{"formula": "monoclinic ZrO2", "sg": "P21/c", "case": "N on O's site, charge 0, spin 1/2, on the O site with 3 Zr at a mean 2.09 Å, about C1 symmetry, nucleus: Zr with 6 O at 2.07 to 2.28 Å and 1 N at 2.12 Å, 2.12 Å from the atom with the most spin", "xc": "PBEsol on HSE06 geometries", "remark": "this charge is never the stable one", "quadrupole coupling eQVzz/h of ⁹¹Zr [MHz]": -21.8, "net spin on the atom (in its Voronoi cell) [electrons]": 0.006}